low-density amorphous InGaZnO4 (4.75 g/cm³), O atom (bonded to 2 Ga and 1 Zn at 1.83 to 2.04 Å), defect-free, quenched sample 4 by r2SCAN meta-GGA (remark: such values missed their lab check; a learned potential made the glass) => oxygen-17 quadrupolar coupling C_Q -4.66 MHz, asymmetry parameter η of the electric field gradient tensor 0.75